[r2SCAN] grossite CaAl4O7: one-dimensional √⟨u²⟩ for O at 0 K = 5.6 pm, one-dimensional √⟨u²⟩ for O at 300 K = 8.7 pm, one-dimensional √⟨u²⟩ for Al at 0 K = 4.4 pm, one-dimensional √⟨u²⟩ for Al at 300 K = 7.1 pm, one-dimensional √⟨u²⟩ for Ca at 0 K = 4.8 pm, one-dimensional √⟨u²⟩ for Ca at 300 K = 8.4 pm
[r2SCAN] silver niobium oxide (Ag2Nb4O11) (space group Cc, #9): highest phonon frequency ω_max = 885 cm-1, highest long-wavelength LO phonon frequency ω_LO = 885 cm-1, mean vibrational frequency = 337 cm-1, Debye characteristic temperature from the first moment of the phonon spectrum = 646 K, largest gap in the phonon spectrum = 35 cm-1, zero-point energy (ZPE) = 62.6 meV/atom
[r2SCAN] BaMn2AsP (space group I4mm, #107), at 600 K: grain-interior phonon thermal conductivity parallel to a at 100 nm grain size = 2.0 W/(m·K), intragrain lattice thermal conductivity along b for a grain size of 100 nm = 2.0 W/(m·K), c-axis lattice thermal conductivity of a single 100 nm grain = 0.93 W/(m·K)
[r2SCAN + SOC] BaAg2SnSeS3 (space group P1, #1) (remark: The undoped crystal's own electrons and holes change the coefficient by 10 μV/K or more up to 10¹⁸ per cm³ at 900 K, and the second set's often at heavier doping and lower temperature too. Those values hang on the gap, and on giving electrons and holes the same relaxation time. r2SCAN usually makes a gap too narrow. HSE06 gives these bands a gap of 1.21 eV): carrier concentration n = p in the undoped material at 600 K = 2.6e+16 cm⁻³, carrier concentration n = p in the undoped material at 900 K = 4.7e+17 cm⁻³
[r2SCAN] Al2CO (space group R-3m, #166), at 600 K: frequency at which the normalised accumulated lattice thermal conductivity for 100 nm crystallites reaches 50% = 225 cm-1, frequency at which the normalised accumulated lattice thermal conductivity for 100 nm crystallites reaches 90% = 435 cm-1
[r2SCAN] lead zirconium titanium oxide (Pb3Zr2TiO9) (space group Cm, #8): largest linear electro-optic coefficient = 15.3 pm/V, maximum n³r = 197 pm/V, highest n³r normalized by the relative permittivity in the field direction = 6.27 pm/V
[HSE06 + SOC] sodium yttrium sulfide (NaYS2) (space group R-3m, #166), electron carriers: largest ratio of power factor to scattering time at 300 K = 12 ×10¹⁰ W/(m K² s), largest ratio of power factor to scattering time at 600 K = 34 ×10¹⁰ W/(m K² s), largest ratio of power factor to scattering time at 900 K = 61 ×10¹⁰ W/(m K² s)
[r2SCAN] LaAl4 intermetallic (space group I4/mmm, #139): ω_p = 5.1 eV, RMS Fermi speed = 0.64 ×10⁶ m/s, logarithmic average phonon frequency ω_log = 15 meV, λ-weighted rms phonon frequency √⟨ω²⟩ = 22 meV, λ⟨ω²⟩ = 250 meV², λ-weighted median phonon energy = 13 meV